Computed values

According to rev-vdW-DF2, SSe7W4 in No. 156 has a hole mass (harmonic mean over directions) of 1.079 m_e.
At the DFT (LDA) level, barium calcium tungstate in No. 87 (under biaxial strain of -1.5% in the (110) plane) (remark: doubtful) shows a hole mass (harmonic mean over directions) of 2.488 m_e.